DFT results

* interstitial H in amorphous In-Ti-O with an In/Ti atomic ratio of 5/1, charge state q = -1, hydroxyl with r(O–In) = 2.21, 2.21, 2.25 Å and r(H···O) = 1.56 Å to the next O: r2SCAN (remark: a learned potential made the glass; this method's wavenumbers just missed their lab check) harmonic O-H stretch wavenumber 2570 cm-1, O-H bond length 1.027 Å, Bader charge of H 0.62 e
* hydrogen interstitial (H_i) in a-In-Al-Zn-O with In:Al:Zn = 3:1:2, charge state q = +1, hydroxyl with r(O–In) = 2.17, 2.19, 2.53 Å and r(H···O) = 1.67 Å to the next O: r2SCAN (remark: a learned potential made the glass; this method's wavenumbers just missed their lab check) harmonic O-H stretch wavenumber 3163 cm-1, O-H bond length 0.993 Å, Bader charge of H 0.60 e
* interstitial H in amorphous In-Si-O with an In/Si atomic ratio of 14/1, charge state q = +1, hydroxyl with r(O–In) = 2.18, 2.21, 2.44 Å and r(H···O) = 2.48 Å to the next O: r2SCAN (remark: a learned potential made the glass; this method's wavenumbers just missed their lab check) harmonic O-H stretch wavenumber 3754 cm-1, O-H bond length 0.965 Å, Bader charge of H 0.56 e
* interstitial H in amorphous In-Ta oxide (In:Ta = 5:1), charge -1, as a hydroxyl whose O is bonded to In at 2.13 Å, In at 2.22 Å, In at 2.36 Å, with the next O 1.58 Å from H: r2SCAN (remark: a learned potential made the glass; this method's wavenumbers just missed their lab check) harmonic O-H stretch wavenumber 3060 cm-1, O-H bond length 0.995 Å, Bader charge of H 0.62 e
* interstitial H in amorphous In-Nb oxide (In:Nb = 5:1), charge +1, as a hydroxyl whose O is bonded to In at 2.25 Å, In at 2.31 Å, In at 2.38 Å, with the next O 2.07 Å from H: r2SCAN (remark: a learned potential made the glass; this method's wavenumbers just missed their lab check) harmonic O-H stretch wavenumber 3508 cm-1, O-H bond length 0.978 Å, Bader charge of H 0.58 e
* interstitial H in amorphous In-Ge-O with an In/Ge atomic ratio of 5/1, charge -1, hydroxyl O bonded to In at 2.17 and 2.26 Å, next O at 2.47 Å from H: r2SCAN (remark: a learned potential made the glass; this method's wavenumbers just missed their lab check) harmonic O-H stretch wavenumber 3734 cm-1, O-H bond length 0.967 Å, Bader charge of H 0.56 e
* interstitial H in amorphous In-Mg-Zn oxide (In:Mg:Zn = 3:1:2), charge +1, as a hydroxyl whose O is bonded to In at 2.14 Å, In at 2.22 Å, Mg at 2.36 Å, with the next O 1.56 Å from H: r2SCAN (remark: a learned potential made the glass; this method's wavenumbers just missed their lab check) harmonic O-H stretch wavenumber 2697 cm-1, O-H bond length 1.018 Å, Bader charge of H 0.63 e
* hydrogen interstitial (H_i) in a-In-W-Zn-O with In:W:Zn = 3:1:2, -1 charge state, OH with O bonded to Zn (2.06 Å) and In×2 (2.18/2.34 Å), d(H···O) = 1.74 Å to the next O: r2SCAN (remark: a learned potential made the glass; this method's wavenumbers just missed their lab check) harmonic O-H stretch wavenumber 3147 cm-1, O-H bond length 0.993 Å, Bader charge of H 0.61 e
* interstitial H in amorphous Sn-Zn-O with an Sn/Zn atomic ratio of 1/2, charge state q = +1, hydroxyl with r(O–Zn) = 2.02, 2.03, 2.07 Å and r(H···O) = 1.79 Å to the next O: r2SCAN (remark: a learned potential made the glass; this method's wavenumbers just missed their lab check) harmonic O-H stretch wavenumber 3276 cm-1, O-H bond length 0.989 Å, Bader charge of H 0.61 e
* hydrogen interstitial (H_i) in a-In-Ga-Sn-O with In:Ga:Sn = 4:1:1, +1 charge state, Ga–OH–In hydroxyl, d(Ga–O) = 1.88 Å, d(In–O) = 2.15 Å, d(H···O) = 1.98 Å to the next O: r2SCAN (remark: a learned potential made the glass; this method's wavenumbers just missed their lab check) harmonic O-H stretch wavenumber 3570 cm-1, O-H bond length 0.974 Å, Bader charge of H 0.62 e
* interstitial H in amorphous Sn-Zn oxide (Sn:Zn = 1:1), charge +1, as a hydroxyl whose O is bonded to Zn at 2.01 Å, Zn at 2.15 Å, Sn at 2.18 Å, with the next O 1.62 Å from H: r2SCAN (remark: a learned potential made the glass; this method's wavenumbers just missed their lab check) harmonic O-H stretch wavenumber 2984 cm-1, O-H bond length 1.002 Å, Bader charge of H 0.63 e
* interstitial H in amorphous In-Sb-O with an In/Sb atomic ratio of 5/1, charge +1, hydroxyl O bonded to In at 2.09 and 2.24 Å, next O at 1.62 Å from H: r2SCAN (remark: a learned potential made the glass; this method's wavenumbers just missed their lab check) harmonic O-H stretch wavenumber 2916 cm-1, O-H bond length 1.005 Å, Bader charge of H 0.61 e
* interstitial H in amorphous In-W oxide (In:W = 5:1), charge -1, as a hydroxyl whose O is bonded to In at 2.13 Å, In at 2.18 Å, with the next O 1.93 Å from H: r2SCAN (remark: a learned potential made the glass; this method's wavenumbers just missed their lab check) harmonic O-H stretch wavenumber 3560 cm-1, O-H bond length 0.975 Å, Bader charge of H 0.62 e
* interstitial H in amorphous In-Al oxide (In:Al = 2:1), charge -1, as a hydroxyl whose O is bonded to In at 2.20 Å, In at 2.20 Å, In at 2.25 Å, with the next O 1.52 Å from H: r2SCAN (remark: a learned potential made the glass; this method's wavenumbers just missed their lab check) harmonic O-H stretch wavenumber 2432 cm-1, O-H bond length 1.033 Å, Bader charge of H 0.62 e
* hydrogen interstitial (H_i) in a-In-Si-Zn-O with In:Si:Zn = 3:1:2, charge +1, hydroxyl O bonded to In at 2.10 and 2.16 Å, next O at 1.98 Å from H: r2SCAN (remark: a learned potential made the glass; this method's wavenumbers just missed their lab check) harmonic O-H stretch wavenumber 3415 cm-1, O-H bond length 0.982 Å, Bader charge of H 0.60 e